First-principles data

Q: What does r2SCAN meta-GGA give for RbAlMo₂O₈ in P3̄m1?
A: The quadrupole coupling size (Al) is 0.247 MHz, the highest NQR line (Al) is 0.074 MHz, the field gradient Vzz (Mo) is 2.81 ×10²¹ V/m², the field gradient's asymmetry (Mo) is 0.00, the quadrupole coupling size (Mo) is 1.50 MHz and the highest NQR line (Mo) is 0.449 MHz.

Q: What does r2SCAN meta-GGA give for Cs₂Al₂Si₃O₁₀ in Fdd2?
A: The quadrupole coupling size (Al) is 1.01 MHz and the highest NQR line (Al) is 0.268 MHz.